r2SCAN meta-GGA run on rock-salt InSe (space group Fm-3m) finished: D(E) averaged from about 0.2 eV below to about 0.2 eV above EF = 0.484 states/eV per atom